Computed values

| compound | symmetry | theory | Debye characteristic temperature from elastic data [K] |
|---|---|---|---|
| Ag3AuCd4Sb4 (silver gold cadmium antimonide) | P-43m | PET-OMAD-S (machine-learned potential) | 120.2 |
| AlIn3Ga4O12 (aluminum indium gallium oxide) | P-3m1 | MACE-MPA-0 (machine-learned potential) | 492.9 |
| ordered MoAs0.5P0.5 | Pmn21 | PBE | 464.6 |
| Ga2Li2SiGe | P-4m2 | PET-OMat-S (machine-learned potential) | 405.1 |
| MnFeCo6Si8 (manganese iron cobalt silicide) | R3 | PET-OMat-S (machine-learned potential) | 627.6 |
| Ge5Si2C5 | Pm | PET-OMat-S (machine-learned potential) | 621.3 |
| TaBi2SbO8 | Immm | MACE-MPA-0 (machine-learned potential) | 372.5 |
| Zn4SO3 | P-43m | SevenNet-0 (machine-learned potential) | 356.2 |
| NbPt2Al3 intermetallic | Pmc21 | PBE | 260.8 |
| ordered PtGe0.5Si0.5 | P4mm | PBEsol | 306.8 |
| Si5C3Ge2 | Cm | MACE-MPA-0 (machine-learned potential) | 539.9 |
| Co2W2BAs | Pmn21 | MACE-MPA-0 (machine-learned potential) | 422.8 |